With rev-vdW-DF2, we obtain for the (001) surface of Ta3Mo (P21/m) (11.0 Å film) (remark: doubtful: it includes the strain energy of another functional's geometry) an E_surf of 3.09 J/m2.
Calculations on the (110) facet of NbRhSb (F-43m) (film thickness 10.9 Å) with LDA yield a DOS within ~0.2 eV of E_F of 0.865 states/eV per atom and a largest local magnetic moment (spin contribution) of 0.020 Bohr magnetons.
With TM, we obtain for a neutral N vacancy in TaMo2N3 (P-31m) (36-atom cell, from the pure elements) (remark: doubtful: it includes the strain energy of another functional's geometry) a formation energy E_f of 2.30 eV.
Calculations on the Au_Pt defect (site 1 of 2) in D022 Pt3V (1 out of 24) with r²SCAN+rVV10 yield a DOS within ~0.4 eV of E_F of 0.795 states/eV per atom, a degree of spin polarisation around E_F of 37.16 %, a total magnetization of the cell of 8.427 Bohr magnetons and a largest local magnetic moment (spin contribution) of 1.379 Bohr magnetons.
Calculations on the (001) facet of Au2HfPd (Pmmn) (film thickness 20.0 Å) with PBEsol yield a work function of 4.68 eV.
Calculations on the (111) facet of Ga2Mg6N (Fm-3m) (film thickness 5.0 Å) with MS-PBEl (remark: doubtful: it includes the strain energy of another functional's geometry) yield an E_surf of 0.71 J/m2.
Calculations on the neutral C_Si defect (site 1 of 3) in C6Hf2Si3W (P3m1) (supercell of 36 atoms) with r2SCAN yield a DOS within ~0.4 eV of E_F of 0.179 states/eV per atom.
Calculations on VB2F8 (C2/m) with r²SCAN+D3(BJ) yield an a of 9.452 Å, a b of 5.882 Å, a lattice parameter c of 4.794 Å and a conventional-cell β of 101.8 deg.